Simulation summary

the chromium tin germanide Cr3SnGe2 (P6/mmm, hexagonal) was studied in DFT (r2SCAN), where its lowest ω_opt(Γ) (< 0 if imaginary) equals 86.26 cm-1.
Kr (Pm-3n) was studied in r²SCAN+D3(BJ), where its lowest ω_opt(Γ) (< 0 if imaginary) equals 10.88 cm-1.
ordered Sn0.75Ge0.25O2 (R-3, rhombohedral) was studied in DFT (r2SCAN), where its lowest ω_opt(Γ) (< 0 if imaginary) equals 98.85 cm-1, its directionally averaged lattice thermal conductivity κ_L at room temperature equals 11.54 W/(m·K), its basal-plane (⊥ c) lattice thermal conductivity at room temperature equals 11.63 W/(m·K), its lattice thermal conductivity κ_L along c at room temperature equals 11.37 W/(m·K) and its κ_l,avg (300 K, no isotope scattering) equals 11.82 W/(m·K).
Within rVV10, ordered CdS0.25Se0.25Te0.5 (Pmm2, orthorhombic) is found to have a lowest ω_opt(Γ) (< 0 if imaginary) of 30.06 cm-1.
Within SevenNet-0 (machine-learned potential), the potassium aluminum thallium telluride K2AlTlTe4 (I-42m, tetragonal) is found to have a lowest ω_opt(Γ) (< 0 if imaginary) of 26.39 cm-1.
FeNi2Cu intermetallic (P4/mmm, tetragonal) (on the lattice of FePd2Cu) was studied in hybrid DFT (HSE06), where its lowest ω_opt(Γ) (< 0 if imaginary) equals 95.20 cm-1.
ScLaPt2Al2 intermetallic (P-3m1, trigonal) (at 4 GPa) was studied in HISS, where its lowest ω_opt(Γ) (< 0 if imaginary) equals 75.95 cm-1.
ordered Ba0.5Sr0.5Mg (P4/mmm, tetragonal) was studied in DFT (PBEsol), where its lowest ω_opt(Γ) (< 0 if imaginary) equals 36.24 cm-1.
the barium strontium beryllium arsenide BaSrBeAs2 (Cmc2_1, orthorhombic) was studied in DFT (PBEsol), where its lowest ω_opt(Γ) (< 0 if imaginary) equals 48.23 cm-1.
Within DFT (PBEsol), YPd2Al3 intermetallic (P6/mmm, hexagonal) (-1.5% biaxial strain in the (10-10) plane) is found to have a lowest ω_opt(Γ) (< 0 if imaginary) of 110.9 cm-1.
L12 Fe3Ge was studied in BEEF-vdW, where its lowest ω_opt(Γ) (< 0 if imaginary) equals 169.8 cm-1.
Within DFT (PBEsol), Ba4Ge3O10 (I4/mmm, tetragonal) (+0.75% uniaxial strain along [110]) is found to have a lowest ω_opt(Γ) (< 0 if imaginary) of 64.18 cm-1.
Within DFT (r2SCAN), RuCo2Ag intermetallic (P3m1, trigonal) (at 9 GPa) is found to have a lowest ω_opt(Γ) (< 0 if imaginary) of 71.25 cm-1.
Bi2AsS (R-3m, rhombohedral) was studied in DFT (r2SCAN), where its lowest ω_opt(Γ) (< 0 if imaginary) equals -36.80 cm-1.
Within DFT (PBEsol), CsLuSTe (R3m) is found to have a lowest ω_opt(Γ) (< 0 if imaginary) of 52.39 cm-1, a relative permittivity ε_r (electronic contribution, averaged over directions) of 6.613, a directionally averaged long-wavelength refractive index of 2.571 and a n_e − n_o of -0.337.
Within r²SCAN+D3(BJ), HfZrSe3Te (P3m1) (-2.25% uniaxial strain along [1-100], other dimensions held) is found to have a lowest ω_opt(Γ) (< 0 if imaginary) of 22.48 cm-1.